Relaxed structures from a DFT study of Sn on Ga's site at the Ga core of the Lomer edge dislocation in GaAs (F-43m)

They can include metastable forms and reference structures, such as a clean host or a free molecule. Learned potentials proposed many of the starting structures, and made any amorphous part.

The defect in the dipole's cell (As280Ga279Sn, charge -1), relaxed in r2SCAN:
560
Lattice="19.9079 -20.1493 -2.0116 19.9108 20.1493 1.9971 0 0 16.0337" pbc="T T T"
Ga 19.946 -18 -0.009
As 22.043 -16.563 -0.011
As 18.085 -16.491 -0.006
Ga 24.438 -12.287 -0.01
Ga 20.454 -12.241 -0.007
Ga 16.55 -12.143 -0.007
Ga 12.632 -11.984 -0.005
As 26.513 -10.894 -0.012
As 18.537 -10.754 -0.007
As 22.465 -10.807 -0.007
As 10.615 -10.677 -0.003
As 14.64 -10.68 -0.005
Ga 8.62 -6.687 0.001
Ga 12.605 -6.683 -0.004
Ga 16.513 -6.57 -0.003
Ga 20.387 -6.477 -0.007
Ga 24.4 -6.467 -0.009
Ga 28.489 -6.393 -0.01
Ga 32.563 -6.393 -0.012
As 10.61 -5.383 0.011
As 6.718 -5.231 0.005
As 14.513 -5.232 0.001
As 18.368 -5.041 -0.003
As 22.333 -5.027 -0.008
As 26.374 -4.979 -0.007
As 34.677 -4.977 -0.015
As 30.526 -4.875 -0.011
Ga 9.389 -1.219 0.015
Ga 11.824 -1.207 0.043
Ga 5.535 -0.823 0.002
Ga 15.693 -0.817 0.003
Ga 1.529 -0.738 0.001
Ga 19.704 -0.739 -0.007
Ga 23.742 -0.697 -0.006
Ga 37.311 -0.696 -0.016
Ga 27.797 -0.627 -0.011
Ga 33.252 -0.626 -0.011
As 19.549 -19.399 1.995
Ga 18.306 -15.083 1.998
Ga 22.26 -15.141 1.994
As 20.34 -13.66 1.997
As 24.348 -13.74 1.993
As 16.478 -13.519 1.997
Ga 18.541 -9.361 1.997
Ga 22.472 -9.362 1.997
Ga 26.51 -9.404 1.992
Ga 10.616 -9.336 2
Ga 14.632 -9.337 2
As 8.602 -8.024 2.005
As 12.627 -8.02 2.001
As 16.584 -7.936 2.001
As 20.481 -7.901 1.997
As 24.478 -7.929 1.995
As 28.509 -7.89 1.993
Ga 10.613 -4.03 2.003
Ga 6.834 -3.861 2.004
Ga 14.399 -3.86 2.001
Ga 18.176 -3.623 1.998
Ga 22.146 -3.594 1.995
Ga 26.24 -3.518 1.997
Ga 34.811 -3.517 1.99
Ga 30.526 -3.372 1.993
As 8.788 -2.515 2.004
As 12.443 -2.52 2.01
As 5.111 -2.214 2.004
As 16.12 -2.212 2.001
As 20.059 -2.144 1.997
As 24.07 -2.118 1.999
As 36.982 -2.116 1.988
As 28.224 -2.012 1.993
As 32.825 -2.012 1.993
Ga 8.183 1.916 2.007
Ga 13.046 1.922 2.006
Ga 4.053 2.103 2.005
Ga 17.18 2.106 1.999
Ga 21.196 2.149 1.999
Ga 25.108 2.215 1.995
Ga 35.943 2.214 1.992
Ga 28.789 2.671 1.996
Ga 32.26 2.67 1.99
As 10.617 3.107 2.002
As 6.242 3.47 2.003
As 14.991 3.472 2
As 19.099 3.587 2
As 23.056 3.659 1.995
As 26.767 3.93 1.996
As 34.283 3.929 1.99
As 30.525 4.27 1.993
Ga 8.604 7.718 2.002
Ga 12.632 7.721 2.002
Ga 16.707 7.866 2.002
Ga 20.689 7.911 1.997
Ga 24.592 8.008 1.996
Ga 28.509 8.165 1.994
As 10.617 9.238 2.001
As 14.631 9.257 2.002
As 18.679 9.346 1.998
As 22.606 9.398 1.997
As 26.502 9.47 1.995
Ga 24.629 13.582 1.998
Ga 16.744 13.685 1.999
Ga 20.757 13.675 1.998
As 18.811 15.124 1.999
As 22.775 15.111 1.997
Ga 19.946 -18 3.999
As 22.043 -16.563 3.998
As 18.085 -16.491 4.002
Ga 24.438 -12.287 3.997
Ga 20.454 -12.241 4.001
Ga 16.55 -12.144 4.001
Ga 12.632 -11.985 4.003
As 26.513 -10.894 3.996
As 18.537 -10.755 4.001
As 22.465 -10.807 4.001
As 10.616 -10.677 4.004
As 14.64 -10.682 4.003
Ga 8.628 -6.677 4.005
Ga 12.601 -6.675 4.003
Ga 16.508 -6.563 4.002
Ga 20.384 -6.475 4.001
Ga 24.399 -6.467 3.999
Ga 28.489 -6.392 3.998
Ga 32.563 -6.392 3.997
As 10.614 -5.366 4.003
As 6.724 -5.224 4.006
As 14.508 -5.225 4.003
As 18.365 -5.038 4.002
As 22.332 -5.027 3.999
As 26.373 -4.979 4.001
As 34.678 -4.977 3.993
As 30.526 -4.875 3.997
Ga 9.398 -1.23 4.004
Ga 11.833 -1.232 4.003
Ga 5.544 -0.819 4.006
Ga 15.685 -0.815 4.003
Ga 1.532 -0.738 4.008
Ga 19.701 -0.737 4
Ga 23.741 -0.697 4.002
Ga 37.312 -0.695 3.992
Ga 27.796 -0.627 3.997
Ga 33.252 -0.626 3.997
As 7.745 0.53 4.005
As 13.483 0.531 4.004
As 3.673 0.699 4.008
As 17.558 0.701 4.001
As 21.592 0.749 4.003
As 25.612 0.84 3.998
As 35.439 0.84 3.996
As 29.279 1.334 4
As 31.769 1.334 3.994
Ga 10.618 4.638 4.004
Ga 6.406 4.914 4.006
Ga 14.828 4.917 4.003
Ga 18.883 5.01 4.004
Ga 22.835 5.067 3.999
Ga 26.677 5.301 4
Ga 34.374 5.299 3.994
Ga 30.526 5.568 3.997
As 8.585 6.211 4.005
As 12.65 6.213 4.004
As 16.795 6.411 4.004
As 20.802 6.491 4
As 24.662 6.632 4
As 28.516 6.833 3.998
As 32.536 6.833 3.996
Ga 10.618 10.746 4.005
Ga 14.634 10.747 4.005
Ga 18.672 10.791 4.001
Ga 22.602 10.791 4.002
Ga 26.508 10.811 4.001
As 16.665 12.224 4.003
As 24.558 12.215 4.002
As 12.634 12.26 4.005
As 20.662 12.252 4.002
Ga 22.967 16.526 4.001
Ga 18.998 16.557 4.003
As 21.084 18.006 4.002
As 19.548 -19.399 6.003
Ga 18.306 -15.083 6.006
Ga 22.26 -15.14 6.001
As 20.34 -13.66 6.005
As 24.348 -13.74 6.001
As 16.478 -13.519 6.005
Ga 18.541 -9.361 6.004
Ga 22.472 -9.362 6.004
Ga 26.51 -9.404 6
Ga 10.616 -9.336 6.008
Ga 14.632 -9.337 6.005
As 8.602 -8.024 6.005
As 12.627 -8.02 6.005
As 16.584 -7.936 6.003
As 20.481 -7.901 6.004
As 24.478 -7.929 6.003
As 28.509 -7.89 6.001
Ga 10.613 -4.031 6.004
Ga 6.836 -3.86 6.008
Ga 14.399 -3.86 6.005
Ga 18.176 -3.623 6.005
Ga 22.146 -3.594 6.003
Ga 26.24 -3.518 6.005
Ga 34.811 -3.517 5.998
Ga 30.526 -3.372 6.001
As 8.79 -2.514 6.005
As 12.442 -2.519 5.997
As 5.112 -2.214 6.008
As 16.12 -2.212 6.004
As 20.058 -2.144 6.004
As 24.069 -2.118 6.006
As 36.982 -2.116 5.996
As 28.224 -2.012 6.002
As 32.825 -2.012 6.001
Ga 8.183 1.917 6.004
Ga 13.047 1.923 6.001
Ga 4.053 2.103 6.011
Ga 17.18 2.106 6.003
Ga 21.196 2.149 6.006
Ga 25.108 2.215 6.003
Ga 35.943 2.214 6
Ga 28.789 2.671 6.005
Ga 32.26 2.67 5.998
As 10.617 3.107 6.007
As 6.242 3.47 6.009
As 14.991 3.472 6.006
As 19.099 3.587 6.008
As 23.056 3.659 6.004
As 26.767 3.93 6.004
As 34.283 3.929 5.999
As 30.525 4.27 6.001
Ga 8.604 7.718 6.008
Ga 12.632 7.721 6.007
Ga 16.707 7.866 6.006
Ga 20.688 7.911 6.004
Ga 24.59 8.005 6.005
Ga 28.51 8.165 6.002
As 10.617 9.239 6.008
As 14.631 9.257 6.009
As 18.678 9.346 6.005
As 22.605 9.397 6.005
As 26.5 9.466 6.003
Ga 24.635 13.587 6.004
Ga 16.745 13.685 6.007
Ga 20.759 13.676 6.006
As 18.812 15.124 6.007
As 22.777 15.112 6.004
Ga 19.945 -18 8.007
As 22.042 -16.562 8.006
As 18.085 -16.491 8.01
Ga 24.439 -12.287 8.006
Ga 20.454 -12.241 8.009
Ga 16.55 -12.143 8.009
Ga 12.632 -11.984 8.012
As 26.514 -10.894 8.005
As 18.537 -10.754 8.008
As 22.465 -10.807 8.009
As 10.615 -10.678 8.012
As 14.64 -10.68 8.01
Ga 8.621 -6.688 8.009
Ga 12.604 -6.683 8.01
Ga 16.514 -6.57 8.007
Ga 20.387 -6.477 8.008
Ga 24.4 -6.467 8.007
Ga 28.49 -6.393 8.006
Ga 32.563 -6.393 8.005
As 10.611 -5.382 7.997
As 6.718 -5.231 8.006
As 14.513 -5.233 8.004
As 18.368 -5.041 8.007
As 22.333 -5.027 8.007
As 26.374 -4.979 8.009
As 34.677 -4.977 8.002
As 30.526 -4.875 8.005
Ga 9.391 -1.218 7.994
Ga 11.825 -1.208 7.965
Ga 5.536 -0.822 8.011
Ga 15.692 -0.816 8.003
Ga 1.529 -0.739 8.016
Ga 19.704 -0.739 8.007
Ga 23.742 -0.697 8.01
Ga 37.311 -0.696 8
Ga 27.797 -0.627 8.006
Ga 33.252 -0.626 8.005
As 7.736 0.533 8.009
As 13.489 0.536 8.008
As 3.671 0.7 8.015
As 17.561 0.702 8.007
As 21.594 0.749 8.011
As 25.613 0.84 8.007
As 35.439 0.84 8.004
As 29.28 1.335 8.009
As 31.769 1.334 8.002
Ga 10.619 4.641 8.005
Ga 6.406 4.915 8.012
Ga 14.831 4.925 8.003
Ga 18.884 5.011 8.01
Ga 22.835 5.067 8.008
Ga 26.677 5.301 8.008
Ga 34.374 5.3 8.003
Ga 30.526 5.568 8.006
As 8.585 6.212 8.013
As 12.651 6.215 8.011
As 16.798 6.414 8.01
As 20.803 6.492 8.008
As 24.662 6.632 8.01
As 28.516 6.833 8.006
As 32.536 6.832 8.005
Ga 10.618 10.746 8.012
Ga 14.635 10.747 8.013
Ga 18.672 10.79 8.009
Ga 22.601 10.79 8.008
Ga 26.508 10.811 8.005
As 16.665 12.223 8.011
As 24.558 12.215 8.005
As 12.634 12.259 8.013
As 20.662 12.251 8.009
Ga 22.967 16.525 8.008
Ga 18.998 16.557 8.011
As 21.085 18.006 8.009
As 12.454 -2.576 9.916
As 19.542 -19.398 10.012
Ga 18.306 -15.083 10.014
Ga 22.26 -15.14 10.011
As 20.34 -13.66 10.014
As 24.348 -13.74 10.01
As 16.478 -13.519 10.013
Ga 18.542 -9.363 10.013
Ga 22.473 -9.363 10.013
Ga 26.51 -9.404 10.009
Ga 10.614 -9.338 10.016
Ga 14.633 -9.339 10.015
As 8.605 -8.021 10.018
As 12.626 -8.023 10.014
As 16.585 -7.937 10.013
As 20.481 -7.901 10.012
As 24.479 -7.929 10.011
As 28.509 -7.89 10.01
Ga 10.603 -4.067 10.004
Ga 6.814 -3.879 10.012
Ga 14.439 -3.888 10.017
Ga 18.189 -3.633 10.012
Ga 22.15 -3.596 10.011
Ga 26.242 -3.519 10.013
Ga 34.811 -3.517 10.006
Ga 30.526 -3.372 10.01
As 8.783 -2.544 9.976
As 5.106 -2.216 10.015
As 16.134 -2.216 10.005
As 20.064 -2.144 10.011
As 24.072 -2.118 10.015
As 36.981 -2.116 10.004
As 28.225 -2.012 10.01
As 32.825 -2.012 10.009
Ga 8.18 1.919 10.003
Ga 13.046 1.955 9.982
Ga 4.05 2.103 10.018
Ga 17.186 2.107 10.008
Ga 21.198 2.149 10.015
Ga 25.109 2.215 10.011
Ga 35.943 2.214 10.008
Ga 28.789 2.671 10.013
Ga 32.26 2.67 10.006
As 10.617 3.113 10.016
As 6.24 3.473 10.018
As 15.001 3.485 10.009
As 19.102 3.589 10.016
As 23.057 3.659 10.012
As 26.767 3.931 10.012
As 34.283 3.929 10.007
As 30.525 4.27 10.01
Ga 8.605 7.718 10.017
Ga 12.632 7.722 10.015
Ga 16.707 7.865 10.016
Ga 20.689 7.911 10.013
Ga 24.592 8.008 10.013
Ga 28.509 8.165 10.01
As 10.618 9.239 10.017
As 14.631 9.257 10.018
As 18.679 9.345 10.013
As 22.605 9.398 10.013
As 26.502 9.47 10.012
Ga 24.63 13.582 10.009
Ga 16.744 13.685 10.015
Ga 20.757 13.675 10.013
As 18.811 15.124 10.015
As 22.775 15.111 10.011
Ga 19.945 -18 12.016
As 22.042 -16.562 12.015
As 18.084 -16.491 12.019
Ga 24.439 -12.287 12.015
Ga 20.454 -12.241 12.018
Ga 16.551 -12.145 12.018
Ga 12.632 -11.985 12.02
As 26.514 -10.894 12.013
As 18.537 -10.754 12.017
As 22.465 -10.807 12.017
As 10.615 -10.677 12.021
As 14.64 -10.682 12.019
Ga 8.626 -6.682 12.022
Ga 12.602 -6.689 12.02
Ga 16.52 -6.574 12.019
Ga 20.389 -6.479 12.017
Ga 24.401 -6.468 12.016
Ga 28.49 -6.393 12.015
Ga 32.563 -6.393 12.014
As 10.618 -5.372 12.021
As 6.721 -5.23 12.022
As 14.513 -5.242 12.019
As 18.37 -5.041 12.019
As 22.334 -5.028 12.016
As 26.374 -4.979 12.018
As 34.678 -4.977 12.01
As 30.526 -4.876 12.014
Ga 9.167 -1.31 12.022
Sn 11.798 -1.2 12.021
Ga 5.503 -0.826 12.023
Ga 15.755 -0.844 12.02
Ga 1.519 -0.741 12.025
Ga 19.718 -0.741 12.017
Ga 23.747 -0.698 12.019
Ga 37.308 -0.696 12.009
Ga 27.798 -0.627 12.014
Ga 33.251 -0.626 12.014
As 7.691 0.565 12.022
As 13.604 0.631 12.021
As 3.653 0.706 12.025
As 17.584 0.712 12.017
As 21.602 0.751 12.02
As 25.616 0.84 12.015
As 35.437 0.84 12.013
As 29.28 1.335 12.017
As 31.769 1.334 12.011
Ga 10.621 4.644 12.022
Ga 6.407 4.915 12.023
Ga 14.829 4.923 12.02
Ga 18.884 5.011 12.021
Ga 22.835 5.067 12.016
Ga 26.677 5.301 12.017
Ga 34.374 5.3 12.011
Ga 30.526 5.568 12.014
As 8.586 6.212 12.022
As 12.651 6.216 12.021
As 16.797 6.413 12.021
As 20.803 6.492 12.017
As 24.663 6.632 12.017
As 28.516 6.833 12.015
As 32.536 6.833 12.013
Ga 10.618 10.746 12.021
Ga 14.635 10.747 12.022
Ga 18.672 10.79 12.018
Ga 22.602 10.79 12.018
Ga 26.509 10.813 12.017
As 16.665 12.223 12.019
As 24.559 12.215 12.015
As 12.634 12.259 12.021
As 20.662 12.251 12.018
Ga 22.962 16.521 12.016
Ga 18.996 16.555 12.019
As 21.082 18.005 12.017
As 19.547 -19.399 14.02
Ga 18.306 -15.083 14.023
Ga 22.26 -15.14 14.02
As 20.34 -13.66 14.023
As 24.348 -13.74 14.019
As 16.478 -13.518 14.022
Ga 18.542 -9.363 14.022
Ga 22.473 -9.363 14.022
Ga 26.51 -9.404 14.018
Ga 10.614 -9.338 14.026
Ga 14.633 -9.339 14.023
As 8.604 -8.021 14.026
As 12.626 -8.023 14.026
As 16.585 -7.937 14.025
As 20.481 -7.901 14.022
As 24.479 -7.929 14.02
As 28.509 -7.89 14.018
Ga 10.603 -4.067 14.039
Ga 6.813 -3.879 14.032
Ga 14.439 -3.889 14.022
Ga 18.189 -3.632 14.025
Ga 22.15 -3.596 14.021
Ga 26.242 -3.519 14.022
Ga 34.811 -3.517 14.015
Ga 30.526 -3.372 14.018
As 5.106 -2.216 14.031
As 16.134 -2.217 14.034
As 20.064 -2.145 14.023
As 24.072 -2.118 14.024
As 36.981 -2.117 14.013
As 28.225 -2.012 14.019
As 32.825 -2.012 14.018
Ga 8.18 1.919 14.042
Ga 4.05 2.103 14.031
Ga 17.186 2.107 14.027
Ga 21.199 2.149 14.025
Ga 25.109 2.215 14.02
Ga 35.943 2.214 14.017
Ga 28.79 2.671 14.022
Ga 32.26 2.671 14.015
As 10.617 3.113 14.027
As 6.24 3.473 14.028
As 15.001 3.485 14.03
As 19.103 3.589 14.026
As 23.057 3.66 14.021
As 26.767 3.931 14.021
As 34.283 3.929 14.016
As 30.525 4.27 14.018
Ga 8.605 7.718 14.026
Ga 12.632 7.722 14.027
Ga 16.706 7.865 14.026
Ga 20.689 7.911 14.022
Ga 24.591 8.006 14.022
Ga 28.509 8.165 14.019
As 10.618 9.239 14.026
As 14.631 9.257 14.027
As 18.678 9.345 14.022
As 22.605 9.398 14.022
As 26.501 9.468 14.02
Ga 24.63 13.582 14.02
Ga 16.744 13.685 14.024
Ga 20.757 13.674 14.022
As 18.811 15.124 14.023
As 22.776 15.111 14.021
As 12.454 -2.576 14.126
As 8.781 -2.545 14.067
Ga 13.047 1.955 14.06
As 7.735 0.533 16.036
As 13.491 0.536 16.034
As 3.671 0.7 16.034
As 17.561 0.702 16.028
As 21.594 0.749 16.028
As 25.613 0.84 16.024
As 35.439 0.84 16.021
As 29.28 1.334 16.026
As 31.769 1.334 16.019
Ga 10.619 4.641 16.037
Ga 6.406 4.915 16.034
Ga 14.831 4.925 16.036
Ga 18.884 5.011 16.031
Ga 22.835 5.068 16.025
Ga 26.677 5.301 16.025
Ga 34.374 5.3 16.02
Ga 30.526 5.568 16.023
As 8.585 6.212 16.031
As 12.651 6.215 16.031
As 16.799 6.414 16.032
As 20.803 6.492 16.026
As 24.663 6.632 16.026
As 28.516 6.833 16.024
As 32.536 6.833 16.022
Ga 10.618 10.746 16.03
Ga 14.635 10.747 16.031
Ga 18.672 10.79 16.027
Ga 22.602 10.79 16.026
Ga 26.509 10.813 16.023
As 16.665 12.223 16.028
As 24.558 12.215 16.025
As 12.634 12.259 16.03
As 20.662 12.251 16.027
Ga 22.962 16.521 16.027
Ga 18.996 16.555 16.028
As 21.082 18.005 16.028
